clean TiN(100) surface, reaction RuO4 → RuO3* + O* at a full inhibitor layer of diethyl sulfide (bound by Et2S → C2H5S* + C2H5*; 2.2 per nm²), less one molecule per cell,, 1.78 nm² slab cell, gas phase at 10 Pa / transition-state theory on optB88-vdW//r²SCAN+rVV10 (remark: not checked against measurements; from a constrained structure, not a true saddle; no saddle was found; other bonds change too; with estimated vibrations) / log10 of the net rate per site in s⁻¹, ignoring competing reactions (150 °C) 4.3 / log10 of the net rate per site in s⁻¹, ignoring competing reactions (250 °C) 4.3 / log10 of the net rate per site in s⁻¹, ignoring competing reactions (350 °C) 4.2
adsorbate-free (010) face of NiSi (Miller indices referred to the Pnma cell with b shortest), reaction MoO2Cl2 → MoOCl2* + O*, 1.13 nm² surface unit cell / r²SCAN+rVV10 (remark: this method missed its lab check on barriers; a structure isn't fully relaxed; includes a rearrangement of the surface; other bonds change too; the adsorbed molecule has a nearly broken bond; the slab has a lower form) / activation barrier (from the adsorbed state) 1.53 eV